| Crystal | Symmetry | Method | Remark | CBM effective mass [m_e] |
|---|---|---|---|---|
| SrGa4S7 | C2/c | HSE06 | - | 0.31 |
| ScInY2N4 | C2/m | HSE06 | - | 0.37 |
| Al3BNP3 | Cm | optB88-vdW | - | 0.21 |
| Na3BiSb2Te6 | C2/m | r2SCAN | - | 0.16 |
| CsK3Pb4O6 | R3 | HSE06 | - | 0.51 |
| CsK3Cl4 | Cmmm | r2SCAN | - | 0.45 |
| K3RbCdAs2 | R3m | MN15-L | - | 0.25 |
| Mg3ZnGe2O8 | P-3m1 | r2SCAN | - | 0.35 |
| SrCaMgAsP | Cmc21 | LDA | - | 0.32 |
| LiBeAs | P63mc | PBEsol | - | 0.41 |
| BaSiClF5 | I4mm | AM05 | - | 0.53 |
| ZrSi2C3 | Pmm2 | MS-B86bl | doubtful: the gap is so narrow that the bands may be inverted | 0.38 |
| BeMg3Te2S2 | Cm | r2SCAN+D3(BJ)-ATM | doubtful | 0.51 |
| Sr4SSe3 | Cmmm | TASK | doubtful | 0.41 |
| Ba2MnH7 | Cm | PBEsol | doubtful | 1.23 |
| Be2Si2P3Sb | C2 | optB88-vdW | - | 0.30 |